LDA predicts that Cu3InRh2O6 [C2/m] has an enthalpy of mixing ΔH_mix from the R-3m end members CuRhO2 and CuInO2 of -2.279 meV/atom.